Computed values

Formula; Space group; System; Method; Remark; Result
aqueous C2H8NO⁺; -; "singlet, protonated at alcohol O and amine N; ligand, in any protonation state: ethanolamine"; B3LYP-D4/C-PCM with no outer waters; -; maximum harmonic vibrational wavenumber 3797 cm^-1
c-indium(III) oxide; -; Fe_{In} center, charge +1, spin 2, on the In site with 6 O at a mean 2.19 Å, about C2 symmetry, nucleus: In with 6 O at 2.12 to 2.29 Å, 3.33 Å from the atom with the most spin, mean of 2 alike; DD-PBE0 on HSE06 geometries; the isotropic part lacks core polarization; "isotropic hyperfine coupling constant a_iso for ¹¹⁵In 15.2 MHz; ¹¹⁵In anisotropic HF coupling A_aniso (A∥ = A_iso + 2A_aniso) 1.14 MHz"
diamond cubic silicon; -; Cu_{Si} center, global-minimum configuration found for each charge state; HSE; "the spin is unsure; it may have changed its form"; defect level E(-1/-2) − Ev in the most stable orientation, uniaxially stressed along [110] to -1% strain 0.900 eV
surface reaction SiH2F2_ads → SiH2F_ads + F_ads on single-crystal Rh(211); -; -; harmonic transition-state theory on rev-vdW-DF2; "this method missed its lab check on barriers; a bond is so stretched that an adsorbate may be little more than its pieces; it probably has a faster way to split; only an estimate, as no saddle converged; a reactant or product has no intact minimum"; common logarithm of the rate constant of the back reaction in s⁻¹ per site, at 300 °C and unit coverages 12.7
tantalum metal; Im-3m, cubic; Ru diffusing by the vacancy mechanism, on the Ta sublattice, in a pair with one Ta vacancy; r²SCAN; -; "Bader atomic charge of ruthenium in the transition-state configuration -1.16 e; magnetic moment of Ru at the transition state 0.0 μB; relaxation volume at the saddle point -11.5 Å³; shortest Ru-Ta interatomic distance at the saddle point 2.71 Å"
Co_4 on TiN(111) with the next N plane completely substituted by F; -; unreacted with the surface; RPBE; "the same calculation in r2SCAN+rVV10 missed its lab check; rests on an intact structure that is metastable against reacting with the surface; an idealized termination"; energy of the heaped or upright form less the flat-lying form -0.14 eV
gas-phase reaction Hf(CH3O)3Cp + SiF(OH)(OSiH3)2 → Hf(OSiF(OSiH3)2)(CH3O)3 + CpH; -; "second reactant: a molecular model of a silanol beside a fluoride; surface modeled: silica"; ωB97M-V//ωB97X-D3(BJ); -; "Eckart κ(T) for the highest transition state at T = 100 °C 2.7; Eckart κ(T) for the highest transition state at T = 200 °C 1.9; Eckart κ(T) for the highest transition state at T = 300 °C 1.6; Eckart κ(T) for the highest transition state at T = 400 °C 1.4"
a-Si3N4 surface bearing 4.3 NH2 groups and 4.3 NH groups per nm²; -; "reaction N-H* + Ru(tmm)(CO)3 → N-Ru(CO)3(tmm·H)* (Ru(tmm)(CO)3 = tricarbonyl(trimethylenemethane)ruthenium) at a full inhibitor layer of benzotriazole (bound by benzotriazole + NH2* → C6H4N3* + NH3; 3.4 per nm²), less one molecule per cell,, in-plane cell area 1.16 nm², pressure of the gas 10 Pa"; transition-state theory on optB88-vdW//r²SCAN+rVV10; "not checked against measurements; from a constrained structure, not a true saddle; its edge-sharing tetrahedra may be unusually reactive; one patch of a glass that a learned potential made; the slab has a lower form; the true top may be higher; with estimated vibrations"; log10 k_fwd (k_fwd in s⁻¹, adsorbed reactant) at 250 °C 0.9
pristine molybdenum (110) substrate; -; O atom (bonded to C, and to Mo of the surface) of intact adsorbed tricarbonyl(2,3-dimethylbutadiene)ruthenium, surface concentration Γ = 0.89 nm⁻²; r²SCAN+rVV10; at best metastable, as a reacted form is lower; "O-C bond distance 1.27 Å; oxygen–molybdenum bond distance to the surface 2.15 Å; vertical position with respect to the top non-H surface atom prior to adsorption 2.2 Å"
melt-quenched amorphous InGaZnO4 (quench rate 270 K/ps); -; "O atom (neighbours Ga at 1.87 Å (which has 4 O), Zn at 2.07 Å (3 O), Zn at 2.09 Å (4 O), Zn at 2.14 Å (5 O); 3.24 Å from the defect) at interstitial H (charge -1; as H on metal; nearest metals Zn at 1.7 Å, In at 1.8 Å, Zn at 2.9 Å, Ga at 3.2 Å and In at 3.4 Å)"; r²SCAN ΔSCF; "not checked against measurements; a learned potential made the glass; usually not the lowest form at this charge; includes a lasting rearrangement of the glass; without the cell's charged background, about 0.2 eV higher per unit of positive charge"; O 1s core-level binding energy shift relative to the O average in the defect-free film 0.17 eV
the aqueous conversion of [Co(C2H4O7P2)(H2O)3]⁻ (octahedral, quintet, ligand bound by 1 alcohol O and 2 phosphoryl O, protonated at phosphoryl O) to [Co(C2H4O7P2)(H2O)4]⁻ (octahedral, singlet, ligand bound by 1 alcohol O and 1 phosphoryl O, protonated at phosphoryl O); -; "balanced by liquid water; ligand, in any protonation state: 1-hydroxyethane-1,1-diphosphonate"; r²SCAN-D4/SMD//B3LYP-D4 with no outer waters; "not checked against measurements; a ligand is largely a radical, so the oxidation state is only formal"; standard Gibbs energy change at 25 °C -7.9 kJ/mol
amorphous In-Ga-Zn oxide (In:Ga:Zn = 3:1:2); -; "In atom (neighbours O at 2.11, 2.13, 2.27, 2.30 and 2.34 Å; H at 1.85 Å; nearest metal Zn at 3.05 Å; 1.85 Å from the defect) at an O vacancy holding one H (charge -1; as H on metal; the missing O was bonded to 4 In; nearest metals In at 1.9 Å, In at 2.0 Å, In at 2.3 Å, In at 2.3 Å and Ga at 3.5 Å)"; HSE06 on r²SCAN geometries; "such values missed their lab check, which had only other elements; a learned potential made the glass; metals trap two of the electrons, and in HSE06 such forms are almost never as stable as charge +1"; "QCC C_Q for In-115 272 MHz; quadrupolar asymmetry 0.66"
gas-phase electron-impact dissociative ionization e + SiF3(OSiH3) → SiF3⁺ + SiH3O + 2e; -; -; PBE0-D3(BJ)//ωB97X-D3(BJ); not checked against measurements; thermochemical threshold Eth(0 K) 15.14 eV
gas-phase reaction CoEt(CO)4 → CoEt(CO)3 + CO; -; -; PBE0-D3(BJ); this method missed its lab check; "BDE at 298 K 100.6 kJ/mol; entropy of reaction, ΔS_rxn (T = 298 K, P = 1 bar) 147 J/(mol K)"
gaseous Ti(NEt2); -; name: (diethylamido)titanium; CCSD(T)//ωB97X-D3(BJ); "not checked against measurements; a ground state's spin is unsure; not a one-electron transition, so may not be a spectrum's first strong band"; vertical ionisation energy (VIE) 5.77 eV
rock-salt magnesia; -; V_{Mg} center, charge +1, spin 3/2, about C2v symmetry, nucleus: O with 5 Mg at 2.01 to 2.05 Å, 3.07 Å from the atom with the most spin; HSE; "HSE06, which gave the structure, may spread the hole too far; the sign means little, as η is near 1"; "eQV_zz/h at the ¹⁷O nucleus -0.91 MHz; η_EFG 0.99"